Computed values

PBEsol+D3(BJ) run on BaLaNO (Pmc21), neutral Ba vacancy, 32-atom cell finished: net magnetic moment of the simulation cell (spin only) = 2 μ_B, maximum atom-resolved spin moment = 0.577 μ_B
DFT-LDA run on rutile GeO2 (P42/mnm), Be substituting for Ge, 1 in 8 (remark: doubtful: the moment doesn't fit the electron count, so bands are partly filled on this k-mesh) finished: net magnetic moment of the simulation cell (spin only) = 0.783 μ_B, maximum atom-resolved spin moment = 0.066 μ_B
r2SCAN+D3(BJ)-ATM run on In₅NP₂As₂ (Cm), v(In)⁰ (site 3 of 5), 30 atoms per supercell finished: net magnetic moment of the simulation cell (spin only) = 0.926 μ_B, maximum atom-resolved spin moment = 0.099 μ_B
Hartree-Fock run on Cs₂ZrI₃Cl₃ (Fmm2), Te(Cl) (site 2 of 2), doped with 8.33% tellurium finished: net magnetic moment of the simulation cell (spin only) = 1 μ_B, maximum atom-resolved spin moment = 0.650 μ_B
DFT-LDA run on Ga2S3 (Cm), Zn substituting for Ga (site 4 of 4), 1 in 12 (remark: doubtful) finished: net magnetic moment of the simulation cell (spin only) = 0.285 μ_B, maximum atom-resolved spin moment = 0.053 μ_B
DFT (PBEsol) run on monoclinic tungsten trioxide (P2₁/c), Ti(W) (site 2 of 2), on 1 of 8 sublattice sites (remark: doubtful: the moment doesn't fit the electron count, so bands are partly filled on this k-mesh) finished: net magnetic moment of the simulation cell (spin only) = 1.343 μ_B, maximum atom-resolved spin moment = 0.205 μ_B
r2SCAN meta-GGA run on wolframite-type indium tantalate, Hg(In), on 1 of 8 sublattice sites finished: net magnetic moment of the simulation cell (spin only) = 1 μ_B, maximum atom-resolved spin moment = 0.223 μ_B
mBJ run on SnSi₆ (C2/m), v(Sn)⁰, 42 atoms per supercell finished: net magnetic moment of the simulation cell (spin only) = 2 μ_B, maximum atom-resolved spin moment = 0.227 μ_B
DFT (PBEsol) run on BaN3Cl (P21/m), neutral N-on-Cl antisite, 30-atom cell finished: net magnetic moment of the simulation cell (spin only) = 2 μ_B, maximum atom-resolved spin moment = 1.755 μ_B
vdW-DF2 run on Sr2MgPoO6 (C2/m), Br substituting for Po, 1 in 4 finished: net magnetic moment of the simulation cell (spin only) = 0.927 μ_B, maximum atom-resolved spin moment = 0.107 μ_B
DFT (PBEsol) run on hexagonal YGaO₃ (P6₃cm), Ba(Y) (site 1 of 2), on 1 of 6 sublattice sites finished: net magnetic moment of the simulation cell (spin only) = 1 μ_B, maximum atom-resolved spin moment = 0.205 μ_B
r2SCAN meta-GGA run on ScAg₂ZnF₇ (Imm2), Cu(Zn), on 1 of 4 sublattice sites finished: net magnetic moment of the simulation cell (spin only) = 1 μ_B, maximum atom-resolved spin moment = 0.794 μ_B
OFR2 run on AsS₂ (P2₁), Ga(S) (site 3 of 8), on 1 of 16 sublattice sites finished: net magnetic moment of the simulation cell (spin only) = 1 μ_B, maximum atom-resolved spin moment = 0.112 μ_B
DFT-LDA run on Cs₂K₂HgAs₂ (R3̄m), Hg(As)⁰, 28 atoms per supercell (remark: doubtful) finished: net magnetic moment of the simulation cell (spin only) = 0.280 μ_B, maximum atom-resolved spin moment = 0.017 μ_B
r2SCAN+D3(BJ) run on monoclinic As2Se3 (P21/c), Sb substituting for Se (site 2 of 3), 1 in 24 finished: net magnetic moment of the simulation cell (spin only) = 1 μ_B, maximum atom-resolved spin moment = 0.339 μ_B
HSE06 hybrid DFT run on Ra2ZrSnO6 (Fm-3m), neutral Zr vacancy, 40-atom cell finished: net magnetic moment of the simulation cell (spin only) = 4 μ_B, maximum atom-resolved spin moment = 0.301 μ_B
r2SCAN meta-GGA run on La₃AgO₆ (P2/m), Ra(La) (6-fold site), on 1 of 12 sublattice sites finished: net magnetic moment of the simulation cell (spin only) = 0.960 μ_B, maximum atom-resolved spin moment = 0.119 μ_B
optPBE-vdW run on MgCdZnSe₃ (P3m1), v(Zn)⁰, 54 atoms per supercell (remark: doubtful: the moment doesn't fit the electron count, so bands are partly filled on this k-mesh) finished: net magnetic moment of the simulation cell (spin only) = 0.924 μ_B, maximum atom-resolved spin moment = 0.119 μ_B
LDA+U run on tetragonal zircon BiVO4 (I41/amd), Hf substituting for Bi, 1 in 6 finished: net magnetic moment of the simulation cell (spin only) = 1.001 μ_B, maximum atom-resolved spin moment = 0.522 μ_B
DFT (PBEsol) run on Ga3P2As (C2/m), neutral Ga vacancy (next to 1 Ga and 3 P), 36-atom cell (remark: doubtful) finished: net magnetic moment of the simulation cell (spin only) = 0.317 μ_B, maximum atom-resolved spin moment = 0.043 μ_B
r2SCAN meta-GGA run on Cs₂LiYI₆ (Fm3̄m), v(Y)⁰, 40 atoms per supercell (remark: doubtful: the moment doesn't fit the electron count, so bands are partly filled on this k-mesh) finished: net magnetic moment of the simulation cell (spin only) = 1.478 μ_B, maximum atom-resolved spin moment = 0.134 μ_B
DFT (PBEsol) run on Fr₄IrO₄ (C2/m), v(Ir)⁰, 36 atoms per supercell (remark: not the ground state) finished: net magnetic moment of the simulation cell (spin only) = 7.091 μ_B, maximum atom-resolved spin moment = 0.775 μ_B
r2SCAN meta-GGA run on TiBr₂ (titanium dibromide) (C2/m), Tiᵢ⁰, 36 atoms per supercell finished: net magnetic moment of the simulation cell (spin only) = 4 μ_B, maximum atom-resolved spin moment = 1.599 μ_B
DFT (PBEsol) run on Mg₃V₂O₈ (magnesium orthovanadate) (Cmce), Bi(Mg) (site 2 of 2), on 1 of 6 sublattice sites finished: net magnetic moment of the simulation cell (spin only) = 1 μ_B, maximum atom-resolved spin moment = 0.323 μ_B
DFT-LDA run on LiB₆C (Amm2), Mg(Li), on 1 of 8 sublattice sites (remark: doubtful) finished: net magnetic moment of the simulation cell (spin only) = 0.000 μ_B, maximum atom-resolved spin moment = 0.000 μ_B
optB88-vdW run on Ba₃SrFe₂O₉ (P3̄m1), v(O)⁰ (6-fold site), 45 atoms per supercell (remark: not the ground state; doubtful: the moment doesn't fit the electron count, so bands are partly filled on this k-mesh) finished: net magnetic moment of the simulation cell (spin only) = 19.36 μ_B, maximum atom-resolved spin moment = 2.793 μ_B
DFT-LDA run on palmierite-type Ba₃Nb₂O₈ (R3̄m), Cs(Ba) (4-fold site), on 1 of 6 sublattice sites finished: net magnetic moment of the simulation cell (spin only) = 0.963 μ_B, maximum atom-resolved spin moment = 0.090 μ_B
r2SCAN meta-GGA run on MoOCl₃ (molybdenum oxytrichloride) (C2), N(O), on 1 of 6 sublattice sites finished: net magnetic moment of the simulation cell (spin only) = 5 μ_B
DFT (PBEsol) run on CsCaMnCl6 (C2), neutral Cs interstitial, 27-atom cell finished: net magnetic moment of the simulation cell (spin only) = 13 μ_B, maximum atom-resolved spin moment = 4.079 μ_B
r2SCAN meta-GGA run on Mg₃Cd₃S₂Te₄ (P1), P(S) (next to 2 Cd and 2 Mg), on 1 of 6 sublattice sites finished: net magnetic moment of the simulation cell (spin only) = 1 μ_B, maximum atom-resolved spin moment = 0.448 μ_B
DFT (PBEsol) run on BaSrPt (F4̄3m), Cu(Pt), on 1 of 8 sublattice sites (remark: doubtful) finished: net magnetic moment of the simulation cell (spin only) = 0.457 μ_B, maximum atom-resolved spin moment = 0.018 μ_B
HSE06 hybrid DFT run on ordered Mg₀.₂₅Zn₀.₇₅S₀.₅Se₀.₅ (P3m1), Ag(Zn) (site 4 of 6), on 1 of 18 sublattice sites (remark: doubtful) finished: net magnetic moment of the simulation cell (spin only) = 0.000 μ_B, maximum atom-resolved spin moment = 0.000 μ_B